Simulation summary

the reaction CH3C(CH3)NC(CH3)N* → CH3C(CH2)NC(CH3)N* + H* on Al/Ni-terminated NiAl(110) | optB88-vdW//rev-vdW-DF2 (remark: the same calculation in rev-vdW-DF2 missed its lab check) | activation barrier from the adsorbed reactant 0.70 eV
N-transfer step from adsorbed NBN to the Ir(111) surface, NBN* → BN* + N* | RPBE//rev-vdW-DF2 | activation barrier from the adsorbed reactant 0.97 eV
decomposition of adsorbed SiHBr2 to adsorbed SiBr2 and adsorbed H on silicon-terminated TiSi(210) (indexed with b < c < a) | rev-vdW-DF2 (remark: this method missed its lab check) | activation barrier from the adsorbed reactant 0.61 eV
the reaction CH2C* → CH2* + C* on Si-terminated Mo5Si3(110) | rev-vdW-DF2 (remark: this method missed its lab check; the barrier may be too low, as DFT didn't follow the whole path) | activation barrier from the adsorbed reactant 1.65 eV
NH3(a) → NH2(a) + H(a) on TiN(100)-N/Ti | rev-vdW-DF2 (remark: this method missed its lab check) | activation barrier from the adsorbed reactant 1.06 eV | energy of the transition state relative to the gas-phase reactant 0.20 eV
acetylacetonate detachment step on Al–Co-terminated CoAl(110) (Al(CH3CH(CH2)CH3)2(acac)* → Al(CH3CH(CH2)CH3)2* + acac*), acac: acetylacetonate | r2SCAN+rVV10//rev-vdW-DF2 (remark: the same calculation in rev-vdW-DF2 missed its lab check; the program warned about an electronic state; DFT didn't follow the whole path; the slab's lower magnetic state isn't used) | activation barrier from the adsorbed reactant 1.05 eV | energy of the transition state relative to the gas-phase reactant -1.31 eV
the reaction Ti(CH3NCH2)(N(CH3)2)* → Ti(N(CH3)2)* + CH3NCH2* on Al-terminated γ-TiAl(110) | rev-vdW-DF2 (remark: this method missed its lab check) | activation barrier from the adsorbed reactant 1.75 eV
SiCl2F2(a) → SiClF2(a) + Cl(a) on CoSi(100)-Co/Si | RPBE//rev-vdW-DF2 (remark: an adsorbed state has a lower form, perhaps behind a barrier; DFT didn't follow the whole path; the reactant is unbound in this method, so this means little) | activation barrier from the adsorbed reactant 0.54 eV
H-transfer step from adsorbed CH2CH to the Ni(111) surface, CH2CH* → CH2C* + H* | optB88-vdW//rev-vdW-DF2 (remark: the same calculation in rev-vdW-DF2 missed its lab check) | activation barrier from the adsorbed reactant 0.33 eV
elementary step Ta(CH3)Cl* + * → Ta(CH3)* + Cl* on TaSi2(10-12) with Si termination | r2SCAN+rVV10//rev-vdW-DF2 (remark: the same calculation in rev-vdW-DF2 missed its lab check) | activation barrier from the adsorbed reactant 0.84 eV
elementary step SiFI2* + * → SiI2* + F* on CoSi2(111) with Si termination | rev-vdW-DF2 (remark: this method missed its lab check) | activation barrier from the adsorbed reactant 0.50 eV
CH3N* dissociation to CH3* + N* on Si-terminated IrSi(011) (cell axes ordered b < a < c) | optB88-vdW//rev-vdW-DF2 (remark: the same calculation in rev-vdW-DF2 missed its lab check) | activation barrier from the adsorbed reactant 2.05 eV
H-transfer step from adsorbed CHNH2 to the W(110) surface, CHNH2* → CNH2* + H* | optB88-vdW//rev-vdW-DF2 (remark: the same calculation in rev-vdW-DF2 missed its lab check) | activation barrier from the adsorbed reactant 0.32 eV
Al(CH3)Br(a) → AlBr(a) + CH3(a) at the Al-terminated Al3Ta(110) surface | optB88-vdW//rev-vdW-DF2 (remark: the same calculation in rev-vdW-DF2 missed its lab check; the saddle has no imaginary mode on a rigid slab) | activation barrier from the adsorbed reactant 0.72 eV
the reaction SiClOC(CH3)(CHC(CH3)(O))* → SiOC(CH3)(CHC(CH3)(O))* + Cl* on Ni/Si-terminated NiSi(010) (axes b < a < c) | optB88-vdW//rev-vdW-DF2 (remark: the same calculation in rev-vdW-DF2 missed its lab check) | activation barrier from the adsorbed reactant 0.69 eV
Al(CH3)F(a) → Al(CH3)(a) + F(a) on IrAl(110)-Al/Ir | r2SCAN+rVV10//rev-vdW-DF2 (remark: the same calculation in rev-vdW-DF2 missed its lab check) | activation barrier from the adsorbed reactant 1.02 eV